DFT results

[N12-SX] BaGaAl(100) (P4/nmm, no. 129), 6.7 Å film (remark: doubtful): work function = 2.7 eV
[PBEsol] TaRh₂Zn(100) (I4/mmm, no. 139), 4.1 Å film: work function = 4.8 eV
[PBEsol] Pt₃Au(110) (P4/mmm, no. 123), 3.9 Å film: work function = 5.8 eV
[PBEsol] WCo5Pt6 (Cmmm), (010) surface, 17.0 Å film: work function = 5.1 eV
[r2SCAN+D3(BJ)-ATM+SOC] HfNbPd (P4/nmm), (100) surface, 8.5 Å film: work function = 3.6 eV
[HSE06] FeSi-type PdAl(110), 13.7 Å film: work function = 4.6 eV
[WC] ScHfAu₄, film, in (010) orientation,, about 9 Å thick ({100} on the underlying tetragonal axes): work function = 3.7 eV
[HSEsol] CaCu2Al, (11-20) film, about 10 Å thick: work function = 3.8 eV
[r2SCAN] NbCrP(101̄0) (P6̄2m, no. 189), 5.5 Å film (remark: doubtful): work function = 4.1 eV
[r2SCAN+rVV10] Ni₆Cu₃Sn₂Sb(101̄0) (P3̄m1, no. 164), 3.6 Å film: work function = 4.4 eV
[HISS] Zr (Fm-3m), (110) surface, 14.2 Å film: work function = 3.1 eV; vs experiment: Zr (phase not stated): work function = 4.12 eV (Richardson plot, bulk metal, thermionic emission)
[HSE06] In₃Te(001) (Pnma, no. 62), 9.7 Å film: work function = 3.9 eV